Simulation summary

amorphous In-Ga-O with In:Ga = 2:1, O atom (bonded to 2 In and 1 Ga; 3.19 Å from the defect) at an O vacancy holding one H (charge -1; as H on metal; the missing O was bonded to 2 In and 1 Ga; nearest metals In at 1.4 Å, In at 1.9 Å, Ga at 2.2 Å, In at 3.4 Å and In at 3.4 Å) / DFT (r2SCAN) (remark: not checked against measurements; a learned potential made the glass; metals trap two of the electrons, and in HSE06 such forms are almost never as stable as charge +1; without the cell's charged background, about 0.2 eV higher per unit of positive charge; with the core hole its sign may differ) / initial-state ΔBE(O 1s) vs. the O mean in the defect-free film 0.29 eV / initial-state O 1s core-level shift (CLS) from the same atom's binding energy in the pristine structure -0.03 eV
a free-standing (110) film of 6 cation layers cut from tetragonal (P42/nmc) HfO2, indexed on a 3.6 × 3.6 × 5.2 Å cell, with 4 H2O taken up on each face per 26 Å² cell / one-shot HSE06 on r2SCAN+rVV10 orbitals and geometries (remark: not checked against measurements; some molecules are loosely bound and turn easily; sensitive to the arrangement of H; the k-mesh can miss a band edge) / average ionization potential of the two surfaces 7.29 eV / Eea averaged over the two sides 1.12 eV / calculated VBM–CBM gap (counting any surface states) 6.18 eV